Within transition-state theory on rev-vdW-DF2//r²SCAN+rVV10, the reaction O-H* + B2H6 → O-BH2* + BH3* + H2 (with further changes of bonds) on amorphous SiO2 with 4.1 OH per nm² (1.45 nm² cell, gas at 10 Pa) (remark: not checked against measurements; one patch of a glass that a learned potential made; other bonds change too; the slab has a lower form) is found to have an Arrhenius desorption energy E_des of the gaseous product, T = 250 °C of 0.04 eV and a log10 of the desorption rate constant of the gaseous product in s⁻¹ at 250 °C of 12.0. The reaction O-H* + SiH3Cl → O-SiH3* + HCl on amorphous Al2O3 with 7.2 OH per nm² (1.11 nm² cell, gas at 10 Pa) was studied in transition-state theory on rev-vdW-DF2//r²SCAN+rVV10 (remark: not checked against measurements; one patch of a glass that a learned potential made; other bonds change too; the slab has a lower form), where its Arrhenius desorption energy E_des of the gaseous product, T = 250 °C equals 0.15 eV and its log10 of the desorption rate constant of the gaseous product in s⁻¹ at 250 °C equals 12.6. The reaction O-H* + HfCl4 → O-HfCl3* + HCl on surface-hydroxylated (-111)-oriented monoclinic HfO2 carrying 2.3 terminally bound and 2.3 bridged OH per nm² (surface cell area 1.31 nm², p = 10 Pa) was studied in transition-state theory on HSE06-D3(BJ)//r²SCAN+rVV10 (remark: not checked against measurements; with estimated vibrations), where its Arrhenius desorption energy E_des of the gaseous product, T = 250 °C equals 0.61 eV and its log10 of the desorption rate constant of the gaseous product in s⁻¹ at 250 °C equals 10.6. Within transition-state theory on r²SCAN+rVV10, the reaction C4H9S* + NH3 → BuSH + NH2* at a full inhibitor layer of butanethiol (bound by BuSH → C4H9S* + ½ H2; 5.7 per nm²) on clean Ru(0001) surface (surface cell area 1.57 nm², p = 10 Pa) (remark: this method missed its lab check on layers' densities and losses) is found to have an Arrhenius desorption energy E_des of the gaseous product, T = 250 °C of 0.83 eV, a log10 of the frequency factor for desorption of the gaseous product in s⁻¹ at 250 °C of 19.1 and a log10 of the desorption rate constant of the gaseous product in s⁻¹ at 250 °C of 11.1. Within transition-state theory on r²SCAN+rVV10, the reaction O-H* + Hf(NMe2)4 → O-Hf(NMe2)3* + HNMe2 (Hf(NMe2)4 = tetrakis(dimethylamido)hafnium) on amorphous TiO2 with 4.1×10¹⁴ OH/cm² (surface cell area 1.46 nm², p = 10 Pa) (remark: not checked against measurements; one patch of a glass that a learned potential made) is found to have an Arrhenius desorption energy E_des of the gaseous product, T = 250 °C of 1.26 eV, a log10 of the frequency factor for desorption of the gaseous product in s⁻¹ at 250 °C of 18.0 and a log10 of the desorption rate constant of the gaseous product in s⁻¹ at 250 °C of 5.8. The reaction [C2H3O2]* + Mo(C6H6)2 → [C2H3O2]Mo(C6H6)* + C6H6 at a full inhibitor layer of acetic acid (bound by AcOH → C2H3O2* + ½ H2; 5.6 per nm²) on clean TiN(100) (surface cell area 1.78 nm², p = 10 Pa) was studied in transition-state theory on rev-vdW-DF2//r²SCAN+rVV10 (remark: not checked against measurements; with estimated vibrations), where its Arrhenius desorption energy E_des of the gaseous product, T = 250 °C equals 0.42 eV and its log10 of the desorption rate constant of the gaseous product in s⁻¹ at 250 °C equals 11.8. The reaction N-H* + HfI4 → N-HfI3* + HI on a-Si3N4 with 4.3 NH2/nm² and 4.3 NH/nm² (surface cell area 1.16 nm², p = 10 Pa) was studied in transition-state theory on rev-vdW-DF2//r²SCAN+rVV10 (remark: not checked against measurements; its edge-sharing tetrahedra may be unusually reactive; one patch of a glass that a learned potential made; other bonds change too; the adsorbed by-product has given its proton to another atom; the slab has a lower form), where its Arrhenius desorption energy E_des of the gaseous product, T = 250 °C equals 0.74 eV and its log10 of the desorption rate constant of the gaseous product in s⁻¹ at 250 °C equals 8.7.